First-principles data

1. non-crystalline Zn$_{2}$SiO$_{4}$, reaction Zn-O + CH3OH → Zn-OCH3 + H-O of one molecule with one Zn-O bond, selected Zn–O bond, r = 2.05 Å, low TS and product energy, Zn (attacked) bound to 4 O, O (leaving) bound to 1 Si and 2 Zn at 121° and 122° to the bond: PBE0-D3(BJ) on r2SCAN+rVV10 geometries (remark: a learned potential made the glass) computed gap of the cell at Γ (before the molecule comes) 4.85 eV, computed gap of the cell at Γ (with the molecule beside it, before it reacts) 4.92 eV, computed gap of the cell at Γ (at the transition state) 4.96 eV, computed gap of the cell at Γ (in the product) 4.96 eV
2. non-crystalline Hf$_{2}$Si$_{2}$O$_{5}$N$_{2}$, reaction Hf-O + NH3 → Hf-NH2 + H-O of one molecule with one Hf-O bond, at one 2.24 Å bond chosen for a low-lying TS, where the attacked Hf has 6 O neighbors and the leaving O has 1 Si and 2 Hf, at 98° and 142° to the bond: PBE0-D3(BJ) on r2SCAN+rVV10 geometries (remark: a learned potential made the glass) computed gap of the cell at Γ (before the molecule comes) 4.85 eV, computed gap of the cell at Γ (with the molecule beside it, before it reacts) 5.04 eV, computed gap of the cell at Γ (at the transition state) 5.14 eV, computed gap of the cell at Γ (in the product) 5.23 eV
3. non-crystalline In$_{2}$O$_{3}$, reaction In-O + H2 → In-H + H-O of one molecule with one In-O bond, for a single typical 2.23 Å bond, target In 6-fold coordinated by O, leaving O 4-fold by In at 101°, 103° and 114° to the bond: PBE0-D3(BJ) on r2SCAN+rVV10 geometries (remark: a learned potential made the glass) computed gap of the cell at Γ (before the molecule comes) 2.91 eV, computed gap of the cell at Γ (with the molecule beside it, before it reacts) 2.97 eV
4. Si$_{44}$O$_{66}$ model of amorphous SiOₓ with x = 1.5, reaction Si-O + H2 → Si-H + H-O of one molecule with one Si-O bond, one representative site, d(Si–O) = 1.6 Å, ∠Si–O–Si = 156°, attacked Si bound to 4 O, leaving O to 2 Si: PBE0-D3(BJ) on r2SCAN+rVV10 geometries (remark: the glass is a bond-switching model; the attacked bond doesn't fully break; a higher saddle may lie on the way) computed gap of the cell at Γ (at the transition state) 4.47 eV
5. non-crystalline Si$_{4}$O$_{5}$N$_{2}$, reaction Si-N + HCl → Si-Cl + H-N of one molecule with one Si-N bond, attack at Si bearing 2 O and 2 N, one 1.73 Å bond chosen as representative, leaving N attached to 3 Si with its other bonds 123° and 125° from it: PBE0-D3(BJ) on r2SCAN+rVV10 geometries (remark: a learned potential made the glass; the attacked bond doesn't fully break) computed gap of the cell at Γ (in the product) 6.06 eV
6. non-crystalline InGaZnO$_{4}$, reaction Zn-O + NH3 → Zn-NH2 + H-O of one molecule with one Zn-O bond, at one 1.97 Å bond picked for a low transition state, with the attacked Zn bonded to 5 O, and the leaving O to 2 Zn, 1 Ga and 1 In at angles of 91°, 104° and 148° to the bond: PBE0-D3(BJ) on r2SCAN+rVV10 geometries (remark: a learned potential made the glass) computed gap of the cell at Γ (before the molecule comes) 3.34 eV, computed gap of the cell at Γ (with the molecule beside it, before it reacts) 3.34 eV
7. non-crystalline GeSe$_{2}$, reaction Se-Se + HCl → Se-Cl + H-Se of one molecule with one Se-Se bond, typical single bond, r = 2.35 Å, attacked Se (1 Se, 1 Ge), leaving Se (1 Se, 1 Ge, 96° to the bond): r2SCAN+rVV10 (remark: a learned potential made the glass; the highest of 2 saddles; the attacked bond doesn't fully break) computed gap of the cell at Γ (at the transition state) 1.21 eV
8. non-crystalline Al$_{2}$SiO$_{5}$, reaction Al-O + NH3 → Al-NH2 + H-O of one molecule with one Al-O bond, single reaction site picked for a low TS: breaking bond 1.7 Å, first shell of attacked Al 4 O, first shell of leaving O 2 Al, angle at leaving atom 126°: PBE0-D3(BJ) on r2SCAN+rVV10 geometries (remark: a learned potential made the glass; the attacked bond doesn't fully break) computed gap of the cell at Γ (at the transition state) 6.52 eV, computed gap of the cell at Γ (in the product) 6.64 eV